Calculated properties

reaction Al(N(CH3)2)(iPr-amd)* → Al(iPr-amd)* + N(CH3)2* on Al-terminated θ-CuAl2(001), iPr-amd: N,N'-diisopropylacetamidinate by harmonic transition-state theory on RPBE//rev-vdW-DF2 -> log10 of the forward rate constant in s⁻¹ at 200 °C 1.5, log10 of the forward rate constant in s⁻¹ at 300 °C 3.3, log10 of the forward rate constant in s⁻¹ at 400 °C 4.6, log10 of the reverse reaction rate per site in s⁻¹ at unit coverages and 300 °C 13.1
reaction Ru(chd)(CO)3* → Ru(chd)(CO)2* + CO* on Ru(0001) precovered with 5.0 O per nm², 1.59 nm² cell, chd: 1,3-cyclohexadiene by harmonic transition-state theory on RPBE//rev-vdW-DF2 (remark: may be too fast, as any rise to the separated fragments isn't counted) -> log10 of the forward rate constant in s⁻¹ at 200 °C 12.6, log10 of the forward rate constant in s⁻¹ at 300 °C 12.7, log10 of the forward rate constant in s⁻¹ at 400 °C 12.8, log10 of the reactive sticking coefficient at 300 °C, neglecting site blocking by the layer -6.3